formula & symmetry & system & theory & remark & result \\
\hline
TiNiSi & P-62m & neutral Ni vacancy, 27-atom cell, from the pure elements & r2SCAN meta-GGA & - & defect formation enthalpy ΔH$_f$ 2.59 eV \\
AgBiSF$_2$ & Cmcm, No. 63 & - & PET-MAD-S 1.6 (machine-learned potential) & without LO-TO splitting & highest phonon wavenumber at q = 0 (without LO–TO splitting) 384 1/cm \\
NaSbSe$_2$ & C2/m, No. 12 & - & DFT (PBEsol) & - & volume 25.3 Å³ per atom \\
Ba2TiFeO6 & Fm-3m & neutral Ti vacancy, 40-atom cell, from the pure elements & r2SCAN meta-GGA & doubtful & defect formation enthalpy ΔH$_f$ 11.31 eV \\
WTe$_3$ & P2$_1$/m, No. 11 & - & rev-vdW-DF2 & - & average DOS within approximately ±0.4 eV of the Fermi level 0.432 states/eV per atom \\
AuInSn & F$\bar{4}$3m, No. 216 & point defect Ga$_\text{In}$, 1 out of 8 & PET-OMat-S (machine-learned potential) & - & substitutional energy 0.10 eV \\
MgTaRu2 & Fm-3m & (110) surface, 4.4 Å film & DFT-LDA & - & average DOS within approximately ±0.2 eV of the Fermi level 1.374 states/eV per atom \\
TiSiC$_2$ & R3m, No. 160 & vanadium atom occupying a Ti lattice site (site 2 of 2), 1 out of 8 & r2SCAN meta-GGA & - & total magnetic moment per cell 0.996 μ_B; highest spin moment of any atom 0.214 μ_B \\
SnPtS$_2$Te$_2$ & P3m1, No. 156 & - & r2SCAN-L & doubtful: it includes the strain energy of another functional's geometry & formation energy -0.41 eV atom⁻¹ \\
Ru$_4$FeAl$_5$ & P4/mmm, No. 123 & - & r2SCAN+rVV10 & - & average DOS within approximately ±0.4 eV of the Fermi level 0.591 states/eV per atom; spin polarisation of the electronic states near the Fermi level -14.15 %; highest spin moment of any atom 2.421 μ_B \\
PdNb$_2$S$_4$Se$_2$ & C2/m, No. 12 & point defect Ga$_\text{Pd}$, 1 out of 5 & rVV10 & - & substitutional energy 0.45 eV \\
Ru$_4$FeAl$_3$ & P4/mmm, No. 123 & point defect Co$_\text{Fe}$, 1 out of 4 & MACE-MPA-0 (machine-learned potential) & - & substitutional energy 0.66 eV \\
HgGaTeI & P3m1 & sheet, 1 layer & rVV10 & - & electron effective mass 0.12 m_e \\
Ag$_4$Cu(001) surface & P4/nmm, No. 129 & thickness t = 19.1 Å & HSE06 hybrid DFT & - & calculated energy gap 0.00 eV \\
V5Cr3 & P4/mmm & (110) surface, 6.1 Å film & SevenNet-l3i5 (machine-learned potential) & - & surface energy σ 2.77 J/m2 \\
Ta$_4$NbAu & Amm2, No. 38 & - & HSE06 hybrid DFT & - & average DOS within approximately ±0.4 eV of the Fermi level 0.674 states/eV per atom; alloy formation enthalpy from the Cmmm parent compounds Nb$_5$Au and Ta$_5$Au -12.97 meV/atom \\